Computed values

Within HSE, monoclinic K3Ag2FeCl9 (C2/m) is found to have a maximum absolute site-projected moment within Fe spheres of 4.05 μ_B, a maximum absolute site-projected moment within Ag spheres of 0.17 μ_B and a maximum absolute site-projected moment within Cl spheres of 0.15 μ_B.
monoclinic Zn2MnBr8 (C2/m) was studied in HSE, where its maximum absolute site-projected moment within Mn spheres equals 3.84 μ_B and its maximum absolute site-projected moment within Br spheres equals 0.11 μ_B.
Within HSE, YbMn(PO4)2 (P-1) is found to have a maximum absolute site-projected moment within Mn spheres of 3.29 μ_B and a maximum absolute site-projected moment within Yb spheres of 0.98 μ_B.
monoclinic Sr2VCl6 (P21/c) was studied in HSE, where its maximum absolute site-projected moment within V spheres equals 2.46 μ_B.
monoclinic Cs2Mn3Cl8 (C2/m) was studied in HSE, where its maximum absolute site-projected moment within Mn spheres equals 4.50 μ_B.
trigonal RbMnNpBr6 (P-31c) was studied in HSE, where its maximum absolute site-projected moment within Mn spheres equals 4.57 μ_B and its maximum absolute site-projected moment within Np spheres equals 3.77 μ_B.
Within HSE, WSi2O6 (C2/c) is found to have a maximum absolute site-projected moment within W spheres of 0.90 μ_B.
orthorhombic MnGeO3 (Pmma) was studied in HSE, where its maximum absolute site-projected moment within Mn spheres equals 4.08 μ_B. When MnGeO3 (orthopyroxene (enstatite type), Pbca) is measured, the ordered moment is 4.37 μB (for Mn, 1.1 K, first Mn sublattice, neutron diffraction).
monoclinic Fe3Cr2Si3O12 (Cc) was studied in HSE, where its maximum absolute site-projected moment within Fe spheres equals 3.58 μ_B and its maximum absolute site-projected moment within Cr spheres equals 2.46 μ_B.
monoclinic MoO(PO4) (Cc) was studied in HSE, where its maximum absolute site-projected moment within Mo spheres equals 0.42 μ_B.
triclinic C12H20Cl2CuN4O12 (P-1) was studied in HSE, where its maximum absolute site-projected moment within Cu spheres equals 0.70 μ_B.
Within HSE, monoclinic TlFe3(CO3)4 (C2) is found to have a maximum absolute site-projected moment within Fe spheres of 4.05 μ_B.
monoclinic K2MnBr4Cl2 (C2/m) was studied in HSE, where its maximum absolute site-projected moment within Mn spheres equals 3.35 μ_B.
monoclinic LiFe(SeO4)2 (C2/m) was studied in HSE, where its maximum absolute site-projected moment within Fe spheres equals 4.07 μ_B.
triclinic La2NiPuO8 (P-1) was studied in HSE, where its maximum absolute site-projected moment within Pu spheres equals 1.13 μ_B and its maximum absolute site-projected moment within Ni spheres equals 0.85 μ_B.
monoclinic La3Co2O9 (Cc) was studied in HSE, where its maximum absolute site-projected moment within Co spheres equals 1.49 μ_B and its maximum absolute site-projected moment within O spheres equals 0.23 μ_B.
monoclinic Ba3YAl2O8 (P2/c) was studied in HSE, where its maximum absolute site-projected moment within O spheres equals 0.42 μ_B.
trigonal Sr3Ta2MoO9 (P-3m1) was studied in HSE, where its maximum absolute site-projected moment within Mo spheres equals 1.41 μ_B and its maximum absolute site-projected moment within Ta spheres equals 0.10 μ_B.
cubic CaBi4Cu3O12 (Im-3) was studied in HSE, where its maximum absolute site-projected moment within Cu spheres equals 0.69 μ_B.
Y3MnO7 (C2221) was studied in HSE, where its maximum absolute site-projected moment within Mn spheres equals 2.62 μ_B and its maximum absolute site-projected moment within O spheres equals 0.44 μ_B.
NaLiIrF6 (P-31c) was studied in HSE, where its maximum absolute site-projected moment within Ir spheres equals 0.55 μ_B.
Within HSE, Rb3Re2O8 (R-3m) is found to have a maximum absolute site-projected moment within Re spheres of 0.18 μ_B.
rhombohedral Sr3YCrO6 (R-3c) was studied in HSE, where its maximum absolute site-projected moment within Cr spheres equals 2.46 μ_B.
Within HSE, RaIrCl6 (C2/c) is found to have a maximum absolute site-projected moment within Ir spheres of 0.57 μ_B.